Q: What does RPBE//r²SCAN+rVV10 give for the reaction Zr(NMe2)3* + F* → ZrF(NMe2)3(g) at the added Zr atom (originally bonded to 6 F) on β-ZrF<sub>4</sub>(100) decorated with a single ZrF<sub>4</sub> unit (1.54 nm² cell) (remark: not checked against measurements)?
A: The etch product desorption energy is 0.05 eV.

Task: estimate the rev-vdW-DF2//r²SCAN+rVV10 result for the reaction Sc(en)* + 3 F* → Sc vacancy + ScF3(en)(g) (en = ethylenediamine) at a top Sc atom (originally bonded to 5 F) on ScF3(100) at its fivefold site (1.62 nm² cell) (remark: not checked against measurements; includes a rearrangement of the surface; the vacancy's form may be peculiar to r2SCAN+rVV10).
Answer: etch product desorption energy 5.28 eV

Q: What does ωB97M-V//r²SCAN+rVV10 give for the reaction GaCl3(TMEDA)* + 3 H* (on O) → Ga vacancy holding 3 H + GaCl3(TMEDA)(g) (TMEDA = tetramethylethylenediamine) at a top Ga atom (originally bonded to 3 O) on Ga<sub>2</sub>O<sub>3</sub>(010) (β phase, bare surface) (1.37 nm² cell) (remark: not checked against measurements; a state may be metastable; the surface is metastable, as it has a lower form)?
A: The etch product desorption energy is 3.71 eV.

Task: estimate the RPBE//r²SCAN+rVV10 result for the reaction Al(TMEDA)* + 3 F* → Al vacancy + AlF3(TMEDA)(g) (TMEDA = tetramethylethylenediamine) at a top Al atom (originally bonded to 5 F) on α-AlF<sub>3</sub> (11-20) (1.39 nm² cell) (remark: not checked against measurements).
Answer: etch product desorption energy 1.75 eV

Q: What does HSE06-D3(BJ)//r²SCAN+rVV10 give for the reaction LaBr3* → La vacancy + LaBr3(g) at a top La atom (originally bonded to 8 Cl) on LaCl<sub>3</sub> surface with (10-10) orientation (1.96 nm² cell) (remark: not checked against measurements)?
A: The etch product desorption energy is 5.26 eV.

Task: estimate the RPBE//r²SCAN+rVV10 result for the reaction In(OCH3)2* + F* → In vacancy + InF(OCH3)2(g) at a top In atom (originally bonded to 3 O and 3 F) on fluorinated bixbyite In<sub>2</sub>O<sub>3</sub>(111) with 3.4 F/nm² (1.78 nm² cell) (remark: not checked against measurements).
Answer: etch product desorption energy 3.92 eV

Q: What does ωB97M-V//r²SCAN+rVV10 give for the reaction Hf(OCH3)4* → Hf vacancy + Hf(OCH3)4(g) at a top Hf atom (originally bonded to 6 F; already out on the surface, 6.3 Å from its lattice site) on fluorinated monoclinic HfO2(-111), with 18.3 F per nm² (in a rebuilt form of the surface, 1.31 nm² cell) (remark: not checked against measurements; includes a rearrangement of the surface; the surface has many rebuilt forms, and lower ones may exist; the surface is metastable, as it has a lower form)?
A: The etch product desorption energy is 3.83 eV.

Q: What does rev-vdW-DF2//r²SCAN+rVV10 give for the reaction Fe(hfac)2* → Fe(hfac)2(g) at the added Fe atom (originally bonded to 4 Fe) on Fe(110) carrying one adatom (1.44 nm² cell) (remark: not checked against measurements; crowded by its periodic images)?
A: The etch product desorption energy is 4.93 eV.